We ran r2SCAN with hybrid band edges on the GaN/a-Mg<sub>0.6</sub>Al<sub>0.4</sub>O<sub>0.73</sub>N<sub>0.31</sub> interface (remark: a learned potential made the glass) and found that its valence band offset (VBO, barrier for holes from GaN into Mg<sub>0.6</sub>Al<sub>0.4</sub>O<sub>0.73</sub>N<sub>0.31</sub>) is 0.291 eV.
When a two-layer Nb<sub>2</sub>Se slab is calculated with r2SCAN+rVV10 (remark: this method failed a lab check: work of separation), the work of adhesion is 0.541 J/m².
We ran r2SCAN with HSE06 band edges on ScGa2 on N-terminated diamond(001) (remark: this method failed its lab check) and found that its Schottky barrier to the conduction band is 3.37 eV and its Schottky barrier to the valence band is 1.93 eV.
We ran r2SCAN+rVV10 on P42/mnm GeO2(110) on I4/mmm Ba2HfS4(110) and found that its interfacial work of separation is 1.06 J/m², its d<sub>min</sub> (film–substrate) is 2.23 angstrom and its interface dipole is 0.36 eV.